DFT results

Compound; Symmetry; System; Functional; Result
Mg2Al2Te2S3; P-3m1; absolute temperature 300 K; r2SCAN+rVV10; "median speed (heat carriers along the worst direction) 1.4 km/s; median lifetime (heat carriers along the worst direction) 42 ps"
Hf6CoGa2; P-62m; -; DFT-r2SCAN; "highest mode slope 1.9 cm-1/GPa; highest mode Gruneisen parameter 1.09; least Gruneisen parameter of modes from 50 cm-1 0.5; bulk modulus 127 GPa"
AgHgSI; Pmma; -; r2SCAN and r2SCAN+rVV10; highest polar longitudinal frequency 344 cm-1
Ca5Ge2P6; Pbam; absolute temperature 600 K; DFT-r2SCAN; "median speed (heat carriers along the worst direction) 2.2 km/s; median lifetime (heat carriers along the worst direction) 4.2 ps"